Calculated properties

* cubic Ba<sub>2</sub>CrTaO<sub>6</sub> in Fm-3m: r²SCAN+U elastic stiffness constant C<sub>11</sub> 317 GPa, elastic stiffness constant C<sub>12</sub> 101 GPa, elastic stiffness constant C<sub>44</sub> 116 GPa
* monoclinic Pd<sub>6</sub>B in C2/c: r2SCAN meta-GGA elastic stiffness constant C<sub>44</sub> 38.7 GPa, elastic stiffness constant C<sub>55</sub> 40.3 GPa, elastic stiffness constant C<sub>66</sub> 42.9 GPa, elastic stiffness constant C<sub>15</sub> -11.0 GPa, elastic stiffness constant C<sub>25</sub> 12.6 GPa, elastic stiffness constant C<sub>35</sub> 1.3 GPa
* Rb2UO2Cl4·2H2O in P-1: r2SCAN meta-GGA elastic stiffness constant C<sub>45</sub> -0.3 GPa, elastic stiffness constant C<sub>46</sub> -0.2 GPa, elastic stiffness constant C<sub>56</sub> -3.1 GPa
* cubic Ag<sub>4</sub>Cu<sub>6</sub>F<sub>19</sub> in I23: r2SCAN meta-GGA elastic stiffness constant C<sub>11</sub> 94.7 GPa, elastic stiffness constant C<sub>12</sub> 35.9 GPa, elastic stiffness constant C<sub>44</sub> 9.0 GPa
* triclinic ZnV<sub>3</sub>O<sub>7</sub> in P-1: r²SCAN+U elastic stiffness constant C<sub>24</sub> -17.6 GPa, elastic stiffness constant C<sub>25</sub> 5.1 GPa, elastic stiffness constant C<sub>26</sub> -58.8 GPa, elastic stiffness constant C<sub>34</sub> -21.3 GPa, elastic stiffness constant C<sub>35</sub> -42.1 GPa, elastic stiffness constant C<sub>36</sub> -1.8 GPa
* triclinic CuMn<sub>2</sub>(AsO<sub>4</sub>)<sub>2</sub> in P-1: r²SCAN+U elastic stiffness constant C<sub>45</sub> -3.3 GPa, elastic stiffness constant C<sub>46</sub> 6.9 GPa, elastic stiffness constant C<sub>56</sub> -5.6 GPa
* orthorhombic LaPdSi<sub>2</sub> in Cmcm: r2SCAN meta-GGA elastic stiffness constant C<sub>44</sub> 67.1 GPa, elastic stiffness constant C<sub>55</sub> 50.1 GPa, elastic stiffness constant C<sub>66</sub> 64.1 GPa
* La3Ni4Zn4 in Immm: r2SCAN meta-GGA elastic stiffness constant C<sub>11</sub> 94.6 GPa, elastic stiffness constant C<sub>12</sub> 73.6 GPa, elastic stiffness constant C<sub>13</sub> 63.4 GPa, elastic stiffness constant C<sub>22</sub> 112 GPa, elastic stiffness constant C<sub>23</sub> 55.2 GPa, elastic stiffness constant C<sub>33</sub> 129 GPa
* orthorhombic YRhGa in Pnma: r2SCAN meta-GGA elastic stiffness constant C<sub>44</sub> 55.2 GPa, elastic stiffness constant C<sub>55</sub> 32.6 GPa, elastic stiffness constant C<sub>66</sub> 11.5 GPa
* Zr4Ir3Pt in Pm: r2SCAN meta-GGA elastic stiffness constant C<sub>46</sub> -0.3 GPa
* orthorhombic RbSm<sub>2</sub>CuSe<sub>4</sub> in Cmcm: r²SCAN+rVV10 elastic stiffness constant C<sub>11</sub> 101 GPa, elastic stiffness constant C<sub>12</sub> 33.8 GPa, elastic stiffness constant C<sub>13</sub> 24.4 GPa, elastic stiffness constant C<sub>22</sub> 72.1 GPa, elastic stiffness constant C<sub>23</sub> 37.1 GPa, elastic stiffness constant C<sub>33</sub> 88.3 GPa
* orthorhombic Zr<sub>3</sub>PdO in Cmcm: r2SCAN meta-GGA elastic stiffness constant C<sub>44</sub> 49.0 GPa, elastic stiffness constant C<sub>55</sub> 79.6 GPa, elastic stiffness constant C<sub>66</sub> 66.6 GPa
* tetragonal HfAsP in P4/nmm: r2SCAN meta-GGA elastic stiffness constant C<sub>11</sub> 215 GPa, elastic stiffness constant C<sub>12</sub> 89.4 GPa, elastic stiffness constant C<sub>13</sub> 71.7 GPa, elastic stiffness constant C<sub>33</sub> 262 GPa, elastic stiffness constant C<sub>44</sub> 30.9 GPa, elastic stiffness constant C<sub>66</sub> 101 GPa
* monoclinic Ca<sub>2</sub>LaYSe<sub>4</sub> in P2/m: r²SCAN+rVV10 elastic stiffness constant C<sub>46</sub> 21.7 GPa
* orthorhombic Au<sub>3</sub>Sn<sub>4</sub>As in Cmmm: r2SCAN meta-GGA elastic stiffness constant C<sub>11</sub> 115 GPa, elastic stiffness constant C<sub>12</sub> 44.1 GPa, elastic stiffness constant C<sub>13</sub> 79.4 GPa, elastic stiffness constant C<sub>22</sub> 151 GPa, elastic stiffness constant C<sub>23</sub> 37.0 GPa, elastic stiffness constant C<sub>33</sub> 101 GPa
* BiSbTe3 in P2/m: r²SCAN+rVV10 elastic stiffness constant C<sub>44</sub> 20.0 GPa, elastic stiffness constant C<sub>55</sub> 18.8 GPa, elastic stiffness constant C<sub>66</sub> 26.9 GPa, elastic stiffness constant C<sub>15</sub> 9.5 GPa, elastic stiffness constant C<sub>25</sub> -10.2 GPa, elastic stiffness constant C<sub>35</sub> -0.6 GPa
* triclinic CaB<sub>3</sub>O<sub>3</sub>(OH)<sub>5</sub>·H<sub>2</sub>O in P-1: r²SCAN+rVV10 elastic stiffness constant C<sub>24</sub> -6.8 GPa, elastic stiffness constant C<sub>25</sub> -8.3 GPa, elastic stiffness constant C<sub>26</sub> 13.1 GPa, elastic stiffness constant C<sub>34</sub> 0.8 GPa, elastic stiffness constant C<sub>35</sub> -5.4 GPa, elastic stiffness constant C<sub>36</sub> 3.8 GPa
* triclinic PdSn(BO<sub>3</sub>)<sub>2</sub> in P-1: r2SCAN meta-GGA elastic stiffness constant C<sub>24</sub> -18.3 GPa, elastic stiffness constant C<sub>25</sub> 8.0 GPa, elastic stiffness constant C<sub>26</sub> 14.0 GPa, elastic stiffness constant C<sub>34</sub> -31.5 GPa, elastic stiffness constant C<sub>35</sub> 12.6 GPa, elastic stiffness constant C<sub>36</sub> 7.4 GPa
* Ca4AsNSe in I4mm: r2SCAN meta-GGA elastic stiffness constant C<sub>11</sub> 123 GPa, elastic stiffness constant C<sub>12</sub> 15.3 GPa, elastic stiffness constant C<sub>13</sub> 32.7 GPa, elastic stiffness constant C<sub>33</sub> 116 GPa, elastic stiffness constant C<sub>44</sub> 36.1 GPa, elastic stiffness constant C<sub>66</sub> 37.5 GPa
* Ba2CaIn2O6 in I4/mmm: r2SCAN meta-GGA elastic stiffness constant C<sub>11</sub> 186 GPa, elastic stiffness constant C<sub>12</sub> 112 GPa, elastic stiffness constant C<sub>13</sub> 55.1 GPa, elastic stiffness constant C<sub>33</sub> 169 GPa, elastic stiffness constant C<sub>44</sub> 29.2 GPa, elastic stiffness constant C<sub>66</sub> 84.6 GPa
* hexagonal V<sub>4</sub>InAlC<sub>2</sub> in P-6m2: r2SCAN meta-GGA elastic stiffness constant C<sub>11</sub> 338 GPa, elastic stiffness constant C<sub>12</sub> 74.2 GPa, elastic stiffness constant C<sub>13</sub> 107 GPa, elastic stiffness constant C<sub>33</sub> 313 GPa, elastic stiffness constant C<sub>44</sub> 133 GPa
* Sr3Al4Ge2 in P-62m: r2SCAN meta-GGA elastic stiffness constant C<sub>11</sub> 79.7 GPa, elastic stiffness constant C<sub>12</sub> 30.1 GPa, elastic stiffness constant C<sub>13</sub> 36.3 GPa, elastic stiffness constant C<sub>33</sub> 90.8 GPa, elastic stiffness constant C<sub>44</sub> 40.7 GPa
* Ca2LaCu2Zn2Si4 in Immm: r2SCAN meta-GGA elastic stiffness constant C<sub>11</sub> 173 GPa, elastic stiffness constant C<sub>12</sub> 38.2 GPa, elastic stiffness constant C<sub>13</sub> 52.1 GPa, elastic stiffness constant C<sub>22</sub> 131 GPa, elastic stiffness constant C<sub>23</sub> 42.9 GPa, elastic stiffness constant C<sub>33</sub> 161 GPa
* monoclinic Tl<sub>2</sub>Ag<sub>2</sub>PuSe<sub>4</sub> in C2/m: r²SCAN+rVV10 elastic stiffness constant C<sub>44</sub> 15.4 GPa, elastic stiffness constant C<sub>55</sub> 16.2 GPa, elastic stiffness constant C<sub>66</sub> 16.2 GPa, elastic stiffness constant C<sub>15</sub> 0.3 GPa, elastic stiffness constant C<sub>25</sub> 2.4 GPa, elastic stiffness constant C<sub>35</sub> -0.1 GPa